DFT results

O<sub>i</sub>[0] in monoclinic Na<sub>2</sub>AcBiSe<sub>4</sub> in P2/m, No. 10 (32-atom supercell, referenced to the pure elements) was studied in PBEsol, where its defect formation energy equals -1.10 eV. CaInGaF6 in P312 was studied in BLYP (remark: doubtful: it includes the strain energy of another functional's geometry), where its E<sub>form</sub> equals -3.01 eV/atom. Within rVV10, Na<sub>Ta</sub> in rhombohedral tantalum disulfide (TaS<sub>2</sub>) in R-3m, No. 166 (on 1 of 8 sublattice sites) is found to have an energy of substitution of 1.85 eV. Within MACE-MPA-0 (machine-learned potential), Sn<sub>Al</sub> (site 9 of 9) in triclinic InAl<sub>9</sub>Sb<sub>10</sub> in P1, No. 1 (on 1 of 18 sublattice sites) is found to have an energy of substitution of 0.61 eV. Sn<sub>Al</sub> in orthorhombic Y<sub>3</sub>AlC<sub>3</sub> in Pmma, No. 51 (on 1 of 4 sublattice sites) was studied in MACE-MPA-0 (machine-learned potential), where its energy of substitution equals -0.15 eV. Within PBEsol, the (11-20) surface of Mg4Au3Cu in R-3m (6.8 Å film) is found to have a work function φ of 4.04 eV. Within r2SCAN, Zr<sub>Cu</sub> in chalcopyrite copper gallium telluride in I-42d, No. 122 (on 1 of 8 sublattice sites) is found to have a unit cell dimension a of 6.106 Å, a unit-cell edge length c of 12.17 Å, an average distance from the dopant site to its 4 nearest neighbors of 2.806 Å and a relative change in mean atomic volume of 3.775 %. Within r2SCAN-L, rhombohedral Fe<sub>4</sub>Co<sub>3</sub>Ni<sub>9</sub> in R-3m, No. 166 is found to have an electronic density of states near the Fermi level (within about 0.4 eV) of 0.700 states/eV per atom, a spin polarisation near the Fermi level of -56.41 % and a maximum atom-resolved spin moment of 2.905 μB. Within optPBE-vdW, a (001)-oriented surface of monoclinic FeAs<sub>4</sub> in C2/m, No. 12 (4.6 Å thick film) is found to have a work function φ of 4.79 eV. The (10-10) surface of ScCo2 in P63/mmc (4.1 Å film) was studied in r2SCAN+rVV10, where its spin polarisation near the Fermi level equals -15.59 % and its maximum atom-resolved spin moment equals 1.841 μB. P<sub>As</sub> (site 3 of 3) in tetragonal Al<sub>6</sub>As<sub>5</sub>Sb in P-4m2, No. 115 (on 1 of 20 sublattice sites) was studied in PBEsol, where its energy of substitution equals -0.21 eV. Within r2SCAN, a (010)-oriented surface of orthorhombic CaYRhGa in Amm2, No. 38 (8.1 Å thick film) is found to have a work function φ of 3.04 eV. A (001)-oriented surface of orthorhombic Pd<sub>2</sub>Al in Pnma, No. 62 (11.7 Å thick film) was studied in PBEsol, where its electronic density of states near the Fermi level (within about 0.2 eV) equals 0.414 states/eV per atom. A (110)-oriented surface of cubic ZrAu<sub>2</sub>Ga in Fm-3m, No. 225 (7.0 Å thick film) was studied in r2SCAN+rVV10+SOC, where its work function φ equals 4.53 eV. A sheet of Sb2SeTe2 in C2/m (1 layer) was studied in rev-vdW-DF2, where its VBM depth below vacuum equals 5.30 eV. Within PET-OMat-S (machine-learned potential), Ag12AlGa5 in P-62m is found to have a Voigt–Reuss–Hill shear modulus of 28.83 GPa, an isotropic Young's modulus in the Voigt–Reuss–Hill (VRH) scheme of 77.51 GPa, an elastic stiffness coefficient c<sub>11</sub> of 128.6 GPa, an elastic stiffness coefficient c<sub>12</sub> of 67.75 GPa, an elastic stiffness coefficient c<sub>13</sub> of 56.57 GPa and an elastic stiffness coefficient c<sub>33</sub> of 128.4 GPa. Sb<sub>Zn</sub> (site 3 of 3) in monoclinic CdZn<sub>6</sub>S<sub>7</sub> in C2, No. 5 (on 1 of 12 sublattice sites) was studied in BEEF-vdW (remark: doubtful), where its theoretical maximum bandgap in the neighbourhood of the Fermi energy equals 0.929 eV and its theoretical highest occupied to lowest unoccupied eigenvalue gap equals 0.000 eV. A two-dimensional (2D) nanosheet of monoclinic Sn<sub>3</sub>GeSSe<sub>7</sub> in Cm, No. 8 (2L) was studied in HSE06+D3, where its avg. NN distance r<sub>NN</sub> equals 2.600 Å, its geometric thickness (center to center of the outermost atoms) equals 9.581 Å and its mean layer spacing equals 6.333 Å. Within LDA, V<sub>Zn</sub>[0] in orthorhombic Cd<sub>3</sub>ZnSTe<sub>3</sub> in Amm2, No. 38 (32-atom supercell, referenced to the pure elements) (remark: doubtful: it includes the strain energy of another functional's geometry) is found to have a defect formation energy of 1.68 eV. Ir2Co4Pt in Imm2 was studied in PBEsol, where its min. optical phonon freq. at Γ (imag. as negative) equals 76.51 cm^-1. Pt<sub>Sn</sub> in tetragonal RuSn<sub>2</sub> in I4/mcm, No. 140 (on 1 of 16 sublattice sites) was studied in PBEsol, where its energy of substitution equals 0.83 eV. Within r2SCAN+D3(BJ)-ATM, Ag<sub>Pd</sub> (site 3 of 3) in orthorhombic La<sub>2</sub>Pd<sub>4</sub>GaAs<sub>3</sub> in C222, No. 21 (on 1 of 12 sublattice sites) is found to have an energy of substitution of 1.38 eV. monoclinic lead titanate (PbTiO<sub>3</sub>) in C2/m, No. 12 was studied in HSE06, where its theoretical band-gap energy equals 3.66 eV. Hg substituting for Zn (site 4 of 7) in MgZn7S5Te3 in Cm (1 in 14) was studied in r2SCAN, where its energy of substitution equals 1.45 eV. Sc<sub>Al</sub>[0] in tetragonal ScGa<sub>2</sub>AlN<sub>4</sub> in P-4m2, No. 115 (supercell size: 32 atoms) was studied in AM05, where its theoretical maximum bandgap in the neighbourhood of the Fermi energy equals 2.420 eV and its theoretical highest occupied to lowest unoccupied eigenvalue gap equals 2.420 eV. BaPdAlSi2 in I-4m2 was studied in r2SCAN, where its electronic density of states near the Fermi level (within about 0.2 eV) equals 0.277 states/eV per atom. Within r2SCAN+rVV10, Au<sub>Pd</sub> (next to 4 Nb and 8 Pd) in tetragonal ScNbPd<sub>6</sub> in P4/mmm, No. 123 (on 1 of 24 sublattice sites) is found to have an energy of substitution of 0.83 eV. orthorhombic YNbN<sub>2</sub>O in Pmc2<sub>1</sub>, No. 26 was studied in r2SCAN (remark: doubtful), where its CBM effective mass equals 1.08 mₑ. orthorhombic TaNb<sub>3</sub>Au<sub>8</sub> in Immm, No. 71 was studied in PBEsol, where its electronic density of states near the Fermi level (within about 0.4 eV) equals 0.351 states/eV per atom, its Voigt–Reuss–Hill shear modulus equals 76.36 GPa, its isotropic Young's modulus in the Voigt–Reuss–Hill (VRH) scheme equals 204.4 GPa, its highest Γ-point phonon frequency of the simulation cell equals 202.1 cm^-1, its ΔE<sub>mix</sub> vs. P6/mmm NbAu<sub>2</sub> and P6/mmm TaAu<sub>2</sub> equals -1.294 meV/atom and its Poisson's ratio (Voigt–Reuss–Hill average) equals 0.338. Within PBEsol, V<sub>Co</sub>[0] (14-fold site) in trigonal Fe<sub>2</sub>Co<sub>3</sub>Pt in P-3m1, No. 164 (36-atom supercell, referenced to the pure elements) is found to have a defect formation energy of 1.90 eV. Within r2SCAN, a two-dimensional (2D) nanosheet of nickel dioxide (NiO<sub>2</sub>) is found to have an E<sub>vac</sub> − E<sub>CBM</sub> of 6.91 eV. orthorhombic TaNbNi in Fmmm, No. 69 was studied in HSE12s, where its electronic density of states near the Fermi level (within about 0.2 eV) equals 0.854 states/eV per atom.